DFT results

formula	space group	case	functional	avg. 1NN radial relaxation around the defect (+ outward, − inward) [Å]	displacement d<sub>max</sub> of the most displaced host atom [Å]
ordered Mg<sub>0.5</sub>Zn<sub>0.5</sub>O	Cm	neutral vacant Mg site (site 1 of 3), 36-atom cell	r2SCAN	0.233	0.295